DFT results

formula & symmetry & functional & result \\
\hline
C$_8$H$_{12}$FeK$_2$N$_{12}$ & R-3 & r2SCAN+rVV10 & N 2p electron count per atom (filled states) 3.9; nitrogen 2p band centre (filled states only, valence band top at zero) -4.50 eV; H 1s electron count per atom (filled states) 0.5; hydrogen 1s band centre (filled states only, valence band top at zero) -8.48 eV \\
Zr$_3$MoAl$_8$ & R3m & r2SCAN & Zr 4d electron count per atom (filled states) 3.2; centre of gravity of the occupied Zr 4d states with respect to the Fermi energy -2.08 eV; Mo 4d electron count per atom (filled states) 5.5; centre of gravity of the occupied Mo 4d states with respect to the Fermi energy -2.05 eV; Al 3p electron count per atom (filled states) 2.3; centre of gravity of the occupied Al 3p states with respect to the Fermi energy -4.18 eV \\